Simulation summary

## GeTiO3 (P2_1/m, No. 11)
HLE17 results
direction-averaged hole mass mh (harmonic mean): 1.637 m0

## Tl2CdZnF6 (P4/mmm), -1.2% biaxial strain in the (001) plane
GGA-PBEsol results
calculated smallest valence-to-conduction band gap at the same k-point: 3.888 eV

## SrHfV2O8 (C2/m, No. 12), +1.5% uniaxial strain along [001]
vdW-DF2 results
ΔE vs. the undeformed cell: 0.781 meV atom⁻¹
σ (uniaxial, tension positive): 1.149 GPa

## KLaBaF6 (P-6, No. 174), on the lattice of KLaPbF6
RS-DDH results
calculated VBM–CBM gap: 11.6 eV

## LaAuO2 (R-3m, No. 166)
GGA-PBEsol results
calculated VBM–CBM gap: 2.4 eV

## MgTl2SeSTe2 (P1, No. 1)
GGA-PBEsol results
atomic volume: 31 Å3/atom

## K2SnTeO6 (R3)
r²SCAN results
heat of formation: -1.7 eV/atom

## chalcopyrite magnesium silicon nitride
AFQMC results
cohesion energy: 5.336 eV/atom

## ordered CsAgSe0.5Te0.5 (P-6m2, No. 187)
MACE-MPA-0 (machine-learned potential) results
incompressibility: 21 GPa

## Bi3SbSSeTe4 (Cm)
r2SCAN+D3(BJ) results
remark: doubtful: the cell and its end members may not have kept one structure
mixing energy relative to Sb4SSeTe4 and Bi4SSeTe4 in the Cm structure: 9.599 meV atom⁻¹

## ordered Cd0.5Hg0.25Zn0.25S (R3m, No. 160), +2% uniaxial strain along [1-100]
HSE06 results
atomic volume: 24 Å3/atom

## hafnium disilicide (P6_222, No. 180), on the lattice of VSi2
r2SCAN+SOC results
electronic DOS in a window of about ±0.2 eV centered on the Fermi energy: 0.307 states/eV per atom

## Hg2Pd3 (C2/m, No. 12)
MACE-MPA-0 (machine-learned potential) results
lowest Γ-point phonon frequency excluding acoustic modes (imaginary reported as negative): 75.33 cm-1

## CdSiN2 (I-42d, No. 122)
HSE06 results
calculated smallest valence-to-conduction band gap at the same k-point: 3.590 eV

## Gd3ScN (Pm-3m, No. 221)
optB86b-vdW+U results
electronic DOS in a window of about ±0.2 eV centered on the Fermi energy: 0.993 states/eV per atom
spin polarization near the Fermi level: -10.44 %
highest spin magnetic moment among all atomic sites: 7.018 μ_B

## VCrTi2Ta2C6 (C2, No. 5)
PET-OMat-S (machine-learned potential) results
remark: doubtful: the cell and its end members may not have kept one structure
mixing energy relative to VTiTaC3 and CrTiTaC3 in the Imm2 structure: 0.093 meV atom⁻¹